First-principles data

1. near-interfacial nitrogen vacancy in the Si₂N₂O/Si(001) system, 4.6 Å into the amorphous Si2N2O from interface 2, at a site bonded to 3 Si: HSE06 (remark: one site in one model; one charge is only metastable; this method missed its lab check; includes rebonding) ΔQ (+1/-1) 13.6 amu^½ Å
2. clean Ir(111) surface, C atom (in C14H17Ru; bonded to C and Ru, and to 3 Ir of the surface) of reacted Ru(EtCp)2 (split into C14H17Ru (on Ir) and H (on Ir)), coverage 0.98 per nm²: RPBE ΔSCF on r²SCAN+rVV10 geometries (remark: not checked against measurements; other products may be lower) ΔEB(C 1s) after adding the work function Φ of the adsorbate-free surface, relative to C bound to H, 2 C and Ru in gaseous (EtCp)2Ru (1.43, 1.43 and 2.18 Å from its non-H neighbors) -0.20 eV
3. Ga dangling bond (backed by three N) with added O near the interface of SiO2 on the polar faces of GaN, 0.6 Å into the GaN from interface 1, the Ga face, (0001), of GaN against SiO2: HISS (remark: one site in one model; the site was built around H, so may be tight; a lower structure may be missing; the passivant also bonds to other atoms; a nearby site is lower; a lower state of another sort isn't counted; not checked against measurements) detachment energy of oxygen as a free atom, with the charge state staying at +1 2.01 eV, E_bind(O) (relative to the isolated atom, εF at the VBM of GaN, positive if exothermic) 2.01 eV
4. bare Ru(0001), surface Ru atom (bonded to 9 Ru, and to Mo of the adsorbate; level with the adsorbate-free surface's top heavy atom) beside the adsorbed product of the step MoCl4* → MoCl3* + Cl* (earlier: MoCl5 dissociates at its bond to Cl), coverage 0.99 per nm²: RPBE ΔSCF on r²SCAN+rVV10 geometries (remark: its lab check passed, but had no case like this; the product may have lower forms) Ru 3d5/2 BE (vs. EF, one-point calibration to experiment) 280.03 eV, ΔEB(Ru 3d5/2) relative to the substrate line 0.03 eV
5. MoSi₂ (I4/mmm, tetragonal), freestanding 1.19-nm-thick (101)-oriented thin film, 12 atomic layers, both faces Si-terminated and cut 0.99 Å above the next Mo layer, 300 K, current along [1-1-1]: PBEsol + non-self-consistent spin-orbit coupling on rescaled r²SCAN geometries (remark: not checked against measurements) Sharvin conductance per unit width 6.24 G₀/nm, ballistic Landauer conductance per cross-sectional area G/A 0.409 ×10¹⁵ S/m², ratio of ballistic conductance per cross-sectional area to that of the bulk 2.64, bulk-normalized conductivity (CRTA, same τ as bulk) 1.42
6. ZnMe2 adsorbed on bare W(110), coverage 0.88 per nm², reacted: split into ZnCH3 (on W) and CH3 (on W), 1 Zn-C bond opened: r²SCAN+rVV10 (remark: this method missed its lab check; other products may be lower) E_ads for reactive adsorption from the gas phase (negative if exothermic) -2.76 eV
7. N + Kr system (two neutral atoms in free space), lowest electronic state found, relative to the separate atoms: scalar-relativistic MP2 (remark: not checked against measurements) pair interaction energy at an interatomic distance of 1 Å 45.33 eV, pair interaction energy at an interatomic distance of 1.1 Å 27.76 eV, pair interaction energy at an interatomic distance of 1.2 Å 17.35 eV, pair interaction energy at an interatomic distance of 1.3 Å 11.20 eV, pair interaction energy at an interatomic distance of 1.4 Å 7.582 eV, pair interaction energy at an interatomic distance of 1.5 Å 5.451 eV
8. m-ZrO₂, hydrogen interstitial complexed with the hydrogen interstitial (Hᵢ–Hᵢ), charge +1, spin 1/2, about C1 symmetry, nucleus: H with 1 O at 0.98 Å and 1 Zr at 2.39 Å, part of the defect, 2.39 Å from the atom with the most spin: PBEsol on HSE06 geometries (remark: this charge is never the stable one) ¹H isotropic hyperfine coupling constant 5.84 MHz, T(¹H) (A∥ = A_iso + 2T) 1.69 MHz, atomic spin population (Voronoi partitioning) 0.010 electrons
9. clean In₂O₃(111), bixbyite (D5_3) structure, reaction In* + H(Me2amd)(g) → In(Me2amd)* + H* (on O) (Me2amd = N,N'-dimethylacetamidinate) at a top In atom (originally bonded to 5 O), 1.78 nm² cell: r²SCAN+rVV10 (remark: not checked against measurements) reaction energy of ligand uptake -1.87 eV
10. gaseous Sn(OH)3⁻, singlet, anion of: trihydroxotin: ωB97X-D3(BJ) distance from the tin centre to a ligand oxygen atom 2.066 Å, angle between two Sn–O bonds 92 °
11. a-SiO₂ with a surface OH coverage of 4.1 per nm², tricarbonyl(trimethylenemethane)ruthenium adsorbed on a full inhibitor layer of butylphosphonic acid (bound by BuPO3H2 + OH* → PC4H10O3* + H2O; 3.4 per nm²), less one molecule per cell,, 1.45 nm² cell: transition-state theory on ωB97M-V//r²SCAN+rVV10 (remark: not checked against measurements; one patch of a glass that a learned potential made; the slab has a lower form; with estimated vibrations) Arrhenius activation energy Ea,des for desorption of the intact molecule, T = 250 °C 0.70 eV, base-10 logarithm of the rate constant for desorption of the intact molecule in s⁻¹ at 150 °C 9.2, base-10 logarithm of the rate constant for desorption of the intact molecule in s⁻¹ at 250 °C 10.8, base-10 logarithm of the rate constant for desorption of the intact molecule in s⁻¹ at 350 °C 11.9
12. the gas-phase reaction Ir(C5Me5)(CO)2 + NH3 → Ir(NH2)(CO)2 + C5Me5H: ωB97M(2)//PBE0-D3(BJ) (remark: not checked against measurements) ΔrH(298 K) 193.0 kJ mol⁻¹